First-principles data

Calculations on Sr₂HgGe (Fm3̄m) with r²SCAN yield an arithmetic mean of the Voigt and Reuss shear moduli of 27.06 GPa, an aggregate Young's modulus Y (VRH) of 65.44 GPa, an elastic stiffness c11 of 77.22 GPa, an elastic stiffness c12 of 17.65 GPa and an elastic stiffness c44 of 25.38 GPa. Calculations on LaAuCdGe₂ (I4̄m2) with MACE-MPA-0 (machine-learned potential) yield an arithmetic mean of the Voigt and Reuss shear moduli of 24.86 GPa, an aggregate Young's modulus Y (VRH) of 67.21 GPa, an elastic stiffness c11 of 121.2 GPa, an elastic stiffness c12 of 50.67 GPa, an elastic stiffness c13 of 56.22 GPa and an elastic stiffness c33 of 110.5 GPa. With PBEsol, we obtain for ordered AlAs₀.₂₅Sb₀.₇₅ (Pmm2) an arithmetic mean of the Voigt and Reuss shear moduli of 31.08 GPa, an aggregate Young's modulus Y (VRH) of 78.98 GPa, a highest Gamma-point phonon wavenumber of the calculated cell of 346.6 1/cm, a νH of 0.271, an empirical-model Hv of 4.692 GPa and a longitudinal sound velocity vl (polycrystalline) of 4.886 km s⁻¹. With PBEsol, we obtain for Sr2AgAuPSb (Cm) an arithmetic mean of the Voigt and Reuss shear moduli of 32.37 GPa, an aggregate Young's modulus Y (VRH) of 81.84 GPa, a highest Gamma-point phonon wavenumber of the calculated cell of 238.6 1/cm, a formation energy referenced to the P6̄m2 phases of Sr₂Ag₂PSb and Sr₂Au₂PSb of 2.181 meV/atom, a νH of 0.264 and a longitudinal sound velocity vl (polycrystalline) of 3.801 km s⁻¹. With PET-MAD-S 1.6 (machine-learned potential), we obtain for InGaBAs3 (Imm2) an arithmetic mean of the Voigt and Reuss shear moduli of 43.79 GPa, an aggregate Young's modulus Y (VRH) of 110.3 GPa, a νH of 0.259, an empirical-model Hv of 6.613 GPa, a longitudinal sound velocity vl (polycrystalline) of 4.944 km s⁻¹ and a vt (polycrystal) of 2.819 km s⁻¹. Calculations on SrIn₂P₂ (R3̄m) with PET-OMat-S+D3(BJ) (machine-learned potential) yield an arithmetic mean of the Voigt and Reuss shear moduli of 26.48 GPa, an aggregate Young's modulus Y (VRH) of 68.43 GPa, an elastic stiffness c11 of 105.1 GPa, an elastic stiffness c12 of 25.10 GPa, an elastic stiffness c13 of 33.82 GPa and an elastic stiffness c33 of 98.42 GPa. With PET-OMAD-S (machine-learned potential), we obtain for Mg₄Zn₃O₇ (I4/mmm) an arithmetic mean of the Voigt and Reuss shear moduli of 100.8 GPa, an aggregate Young's modulus Y (VRH) of 252.9 GPa, an elastic stiffness c11 of 322.8 GPa, an elastic stiffness c12 of 69.89 GPa, an elastic stiffness c13 of 121.8 GPa and an elastic stiffness c33 of 273.1 GPa. With PET-OMat-S (machine-learned potential), we obtain for V4CrFe (P4/mmm) an arithmetic mean of the Voigt and Reuss shear moduli of 63.58 GPa, an aggregate Young's modulus Y (VRH) of 172.4 GPa, an elastic stiffness c11 of 320.3 GPa, an elastic stiffness c12 of 148.5 GPa, an elastic stiffness c13 of 134.0 GPa and an elastic stiffness c33 of 325.6 GPa.